Computed values

| Compound | Space group | Functional | Remark | Result |
|---|---|---|---|---|
| Cu2ZnTiSe4 | I-42m | vdW-DF-cx | without LO-TO splitting | highest optical phonon frequency at Γ 316 cm-1 |
| NbRuN | P4/nmm | GGA-PBEsol | - | compression modulus 308 GPa |